Sr2AlTaO6 (C2/m)
functional: GGA-PBEsol
density ρ: 6.764 g/cm³
mean nearest-neighbor separation: 2.081 Å
cell length a: 9.526 Å
unit-cell parameter b: 5.500 Å
unit-cell edge length c: 5.500 Å
β (conventional cell): 125.3 deg

ordered Ga0.5In0.5Sb (P3m1, trigonal), (0001) plane strained biaxially by +1%
functional: LDA
density of electronic states g(E) within roughly 0.2 eV on either side of the Fermi level: 0.035 states/eV per atom
strain energy per atom: 1.946 meV per atom
average of the two in-plane principal stresses (tension taken as positive): 1.033 GPa